hydroxylated (-111) surface of monoclinic HfO2 with 2.3 terminal and 2.3 bridging OH groups per nm², N atom (in C6H18N3Sn; bonded to 2 C and Sn) of the adsorbed product of the step O-H* + Sn(NMe2)4 → O-Sn(NMe2)3* + HNMe2, coverage 0.76 per nm²
functional: PBEsol ΔSCF on r2SCAN+rVV10 geometries
remark: not checked against measurements; the product may have lower forms
N 1s CLS w.r.t. N coordinated to 2 C and 1 Sn in a free Sn(NMe2)4 molecule: -0.47 eV